{"formula": "InCu2Sr2Si", "sg": "P4mm", "case": "at the lattice parameters of Sr2Ir2InSi", "xc": "HSEsol+SOC", "calculated E_gap [eV]": 0.0}
{"formula": "Ni7Rh", "sg": "Fm-3m", "xc": "DFT-r2SCAN", "magnetization M [μ_B/atom]": 0.8}
{"formula": "Ag2GeSTe2", "sg": "P3m1", "xc": "DFT-PBEsol", "remark": "without LO-TO splitting", "ω_max(Γ) [cm-1]": 200}
{"formula": "Pb6Se4S", "sg": "C2", "xc": "DFT-PBEsol", "bulk modulus [GPa]": 38}
{"formula": "Sr4GeSe5", "sg": "I4", "xc": "DFT-PBEsol", "remark": "without LO-TO splitting", "ω_max(Γ) [cm-1]": 173}
{"formula": "Ti4Si3Ge", "sg": "C2/m", "xc": "DFT-PBEsol", "E_f [eV atom⁻¹]": -0.6}
{"formula": "CdK2Cl2Br2", "sg": "I4/mmm", "xc": "SOGGA", "bulk modulus [GPa]": 21}
{"formula": "BaCoNiP2", "sg": "I-4m2", "xc": "DFT-PBEsol", "polycrystalline shear wave velocity [km s⁻¹]": 2.614, "θD^el [K]": 335.2}